| Compound | Functional | Remark | ΔrH(298 K) [kJ mol⁻¹] |
|---|---|---|---|
| reaction of TaH2Br3 with H2 to form TaH3Br2 and HBr in the gas phase | r²SCAN-D4//ωB97X-D3(BJ) | the same calculation in ωB97M-V missed its lab check on transition metals' reaction enthalpies | 155.9 |